Task: estimate the PBEsol result for FeCo5 (Cm).
Answer: N(E) within ~0.2 eV of EF 0.927 states/eV per atom, spin polarization near the Fermi level -51.97 % and largest atomic spin magnetic moment 2.394 μ_B

Task: estimate the RPBE result for NiAs-type molybdenum mononitride (P63/mmc) (+1% axial strain in the [1-100] direction) (remark: doubtful: the k-mesh, or the interpolation on it, may be too coarse).
Answer: N(E) within ~0.2 eV of EF 0.478 states/eV per atom and average vF 6.783 10⁵ m/s

Q: What does PBEsol give for trigonal PtNi2 (P-3m1)?
A: The N(E) within ~0.2 eV of EF is 1.581 states/eV per atom, the average vF is 2.861 10⁵ m/s, the spin polarization near the Fermi level is -75.07 % and the largest atomic spin magnetic moment is 0.737 μ_B.

Q: What does r2SCAN give for Mn3RhN (Pm-3m) (+3.6% biaxial strain in the (001) plane) (remark: doubtful)?
A: The N(E) within ~0.2 eV of EF is 1.429 states/eV per atom.

Q: What does LDA give for Mo2Co (Fm-3m) (at 6 GPa)?
A: The N(E) within ~0.2 eV of EF is 1.203 states/eV per atom and the average vF is 3.550 10⁵ m/s.

Task: estimate the WC result for hexagonal MoReTe4 (P-6m2).
Answer: N(E) within ~0.2 eV of EF 0.602 states/eV per atom, spin polarization near the Fermi level 19.55 % and largest atomic spin magnetic moment 0.352 μ_B

Q: What does rev-vdW-DF2 give for trigonal B2NP (P-3m1)?
A: The N(E) within ~0.2 eV of EF is 0.286 states/eV per atom.

Q: What does r2SCAN give for R8 elemental tin?
A: The N(E) within ~0.2 eV of EF is 0.137 states/eV per atom, the arithmetic mean of the Voigt and Reuss shear moduli is 24.85 GPa, the isotropic Young's modulus in the Voigt–Reuss–Hill (VRH) scheme is 61.71 GPa, the elastic stiffness c11 is 80.24 GPa, the elastic stiffness c12 is 26.26 GPa and the elastic stiffness c13 is 22.14 GPa.
In the lab, Sn (I41/amd) shows a shear modulus of 19 GPa (single crystal) and a Young's modulus of 55 GPa (298 K).